cubic barium platinum oxide BaPtO3 (Pm-3m) | DFT-r2SCAN | average volume per atom 13.5 Å³/atom
triclinic barium gold indium phosphide Ba24AuIn16P31 (P1) | HSEsol | calculated band gap including spin-orbit coupling 0.83 eV | D_calc 4.95 g/cc | energy relative to the most stable decomposition products 23 meV per atom
CaTaO3 (Pnma) | DFT-r2SCAN | D_calc 7.32 g/cc | energy relative to the most stable decomposition products 117 meV per atom | atomisation energy per atom 6.80 eV per atom | density of states at the Fermi energy 0.31 per eV per atom
trigonal BaMn(SO4)2 (P321) | r²SCAN+U | average volume per atom 14.4 Å³/atom